First-principles data

1. Y2Cu3Si (space group R-3m): LDA ΔEf -0.38 eV/atom
2. orthorhombic Al2BiO8Sb (space group No. 71): LDA ΔEf -2.29 eV/atom
3. Ni3AuSn2 (space group P6/mmm): HSE06 (remark: doubtful: it includes the strain energy of another functional's geometry) ΔEf -0.10 eV/atom
4. orthorhombic Mg2RaS2Se (space group No. 71): PBEsol ΔEf -1.59 eV/atom
5. HfLi2 (space group P6/mmm): PBEsol ΔEf 0.38 eV/atom
6. Pb2CdSnSe4 (space group R3m): SCAN+rVV10 ΔEf -0.51 eV/atom
7. cubic IrScYZn (space group No. 216): HSE06 ΔEf -0.71 eV/atom
8. triclinic Ba2LuO5Y (space group No. 1): HSE06 ΔEf -3.19 eV/atom
9. Sn2SSeTe2 (space group R3m): HSE06 (remark: doubtful: it includes the strain energy of another functional's geometry) ΔEf 0.06 eV/atom
10. Sr3CaMg2 (space group P4/mmm): PET-OMAD-S (machine-learned potential) ΔEf -0.03 eV/atom
11. tetragonal AlBaPdSi2 (space group No. 119): r²SCAN ΔEf -0.55 eV/atom
12. tetragonal CHfNNb (space group No. 109): r²SCAN ΔEf -1.26 eV/atom
13. Zr2VZn (space group P4/mmm): optB88-vdW (remark: doubtful: it includes the strain energy of another functional's geometry) ΔEf -0.07 eV/atom
14. cubic Co2GaGe (space group No. 225): PBEsol ΔEf -0.23 eV/atom
15. CaLuGaSi (space group Amm2): mBEEF (remark: doubtful: it includes the strain energy of another functional's geometry) ΔEf -0.54 eV/atom
16. RbVCl6 (space group C2/m): r²SCAN ΔEf -1.47 eV/atom
17. tetragonal Be2Cd3SeTe4 (space group No. 119): PET-OMat-S+D3(BJ) (machine-learned potential) ΔEf -0.32 eV/atom
18. monoclinic CaCd4Se6Sr (space group No. 5): r²SCAN ΔEf -1.20 eV/atom
19. orthorhombic CGe5 (space group No. 44): r²SCAN ΔEf 0.31 eV/atom
20. orthorhombic Al3MoPtTi (space group No. 38): HSE06 ΔEf -0.66 eV/atom
21. Ti6Ga2BC (space group C2/m): PET-OMAD-S (machine-learned potential) ΔEf -0.61 eV/atom
22. VCo3Zn2 (space group P4/mmm): SOGGA ΔEf -0.13 eV/atom
23. trigonal Rh9Ti2V (space group No. 164): optB88-vdW (remark: doubtful: it includes the strain energy of another functional's geometry) ΔEf -0.56 eV/atom
24. NbAl2C2 (space group R-3m): r²SCAN ΔEf -0.26 eV/atom